Computed values

According to r²SCAN, Hf2Ta2N5 in C2/m has a magnetic moment per atom of 0.00 μB per atom.
At the r²SCAN level, aluminum fluoride in P-1, No. 2 (remark: with most of the surface rearranged) shows a Wulff area ratio A_{hkl}/A_total for the dominant form of 57 %.
At the HSE level, the bismuth hafnium oxide BiHf7O16 in P1, No. 1 shows a calculated E_g of 1.38 eV.
According to r²SCAN, the barium rhodium oxide Ba3Rh2O9 in P6_3/mmc, No. 194 has a density of 6.06 g/cm³, a formation energy with respect to competing phases of 32 meV/atom and a cohesive energy of the solid of 4.80 eV per atom.